amorphous InGaZnO4 with a low mass density of 5.53 g cm⁻³, O atom (of those within 4 Å) whose 1s level changes most at an O vacancy (charge 0) by LAK with a full core hole on r2SCAN geometries (remark: such values missed their lab check; a learned potential made the glass; some sites may ionize in a larger cell; some sites include a lasting rearrangement of the glass) => site-averaged O K-edge XANES centroid (16 sites, range 528–548 eV, broadening 1 eV, aligned to the experimental ZnO peak) 538.56 eV, min E_centroid across 16 sites for O K-edge XAS (528–548 eV, 1 eV broadening, calibrated on the measured ZnO peak) 538.22 eV, max E_centroid across 16 sites for O K-edge XAS (528–548 eV, 1 eV broadening, calibrated on the measured ZnO peak) 538.98 eV, 1σ width of the distribution of O K-edge spectral centroids over 16 absorbing sites 0.24 eV, centroid of the O K-edge X-ray absorption spectrum from 528 to 548 eV, broadened by 1 eV, aligned to the experimental peak of ZnO and averaged over the 3 O sites coordinated by 2 Ga and 1 Zn 538.68 eV, O K-edge XAS centroid (528–548 eV, 1 eV broadening, calibrated to the measured ZnO peak, averaged over the 5 O sites bonded to 1 In, 1 Ga and 1 Zn) 538.63 eV
Ga2O3 in the amorphous phase, O atom (of those within 4 Å) whose 1s level changes most at an O vacancy (charge 0) by LAK with a full core hole on r2SCAN geometries (remark: such values missed their lab check; a learned potential made the glass; some sites include a lasting rearrangement of the glass) => site-averaged O K-edge XANES centroid (17 sites, range 528–548 eV, broadening 1 eV, aligned to the experimental ZnO peak) 538.75 eV, min E_centroid across 17 sites for O K-edge XAS (528–548 eV, 1 eV broadening, calibrated on the measured ZnO peak) 538.25 eV, max E_centroid across 17 sites for O K-edge XAS (528–548 eV, 1 eV broadening, calibrated on the measured ZnO peak) 539.22 eV, 1σ width of the distribution of O K-edge spectral centroids over 17 absorbing sites 0.31 eV, center of gravity of the O K-edge absorption from 528 to 548 eV (mean of the 12 sites coordinated to 3 Ga, 1 eV broadening, energy scale calibrated to the measured ZnO peak) 538.77 eV, center of gravity of the O K-edge absorption from 528 to 548 eV (mean of the 3 sites coordinated to 4 Ga, 1 eV broadening, energy scale calibrated to the measured ZnO peak) 538.85 eV
amorphous In-Ga-Zn oxide (In:Ga:Zn = 4:2:3), O atom (of those within 4 Å) whose 1s level changes most at an O vacancy (charge +2) by r2SCAN with a full core hole (remark: such values missed their lab check; a learned potential made the glass; some sites aren't minima in HSE06; some sites include a lasting rearrangement of the glass) => max E_centroid across 16 sites for O K-edge XAS (528–548 eV, 1 eV broadening, calibrated on the measured ZnO peak) 539.00 eV, 1σ width of the distribution of O K-edge spectral centroids over 16 absorbing sites 0.32 eV, average defect-induced shift in the oxygen K-edge absorption onset over 16 sites, each referenced to the same atom without the defect -0.06 eV, O K-edge XANES onset shift vs. the same atom without the defect (min of 16 sites) -0.89 eV, highest value over 16 sites of the oxygen K-edge X-ray absorption onset shift, referenced to the same atom without the defect 0.83 eV, 1σ width of the distribution of O K-edge absorption onset shifts over 16 sites 0.45 eV